Computed values

[an optimally tuned hybrid (PBE-based)] silver(I) carbonate (P2_1/m, no. 11): tuned share of exact exchange at short range = 37.6 %, spread of the Wannier function that it's tuned on = 1.08 Å²
[an optimally tuned hybrid (PBE-based)] Cd(SH)Br (P6_3mc, no. 186): tuned share of exact exchange at short range = 37.7 %, spread of the Wannier function that it's tuned on = 2.19 Å²
[an optimally tuned hybrid (PBE-based)] AgGaSnSe4 (I-4): tuned share of exact exchange at short range = 29.1 %, spread of the Wannier function that it's tuned on = 2.58 Å²
[an optimally tuned hybrid (PBE-based)] In7AlP8 (F-43m, no. 216): tuned share of exact exchange at short range = 23.3 %, spread of the Wannier function that it's tuned on = 3.67 Å²
[an optimally tuned hybrid (PBE-based)] La4Se7S (P1): tuned share of exact exchange at short range = 32.6 %, spread of the Wannier function that it's tuned on = 2.92 Å²
[an optimally tuned hybrid (PBE-based)] Ba3Zr2O7 (I4/mmm, no. 139): tuned share of exact exchange at short range = 23.8 %, spread of the Wannier function that it's tuned on = 1.54 Å²
[an optimally tuned hybrid (PBE-based)] chalcopyrite zinc silicon arsenide (I-42d, no. 122): tuned share of exact exchange at short range = 26.4 %, spread of the Wannier function that it's tuned on = 3.17 Å²
[an optimally tuned hybrid (PBE-based)] Al2BiP (I-42d): tuned share of exact exchange at short range = 28.7 %, spread of the Wannier function that it's tuned on = 4.26 Å²
[an optimally tuned hybrid (PBE-based)] silver sulphide (Cmcm, no. 63): tuned share of exact exchange at short range = 20.6 %, spread of the Wannier function that it's tuned on = 2.52 Å²
[an optimally tuned hybrid (PBE-based)] SrAg2SnS4 (I222, no. 23): tuned share of exact exchange at short range = 27.7 %, spread of the Wannier function that it's tuned on = 2.17 Å²
[an optimally tuned hybrid (PBE-based)] xenotime-type lutetium arsenate: tuned share of exact exchange at short range = 30.3 %, spread of the Wannier function that it's tuned on = 0.95 Å²
[an optimally tuned hybrid (PBE-based)] As2Te2Se (R-3m): tuned share of exact exchange at short range = 16.3 %, spread of the Wannier function that it's tuned on = 4.74 Å²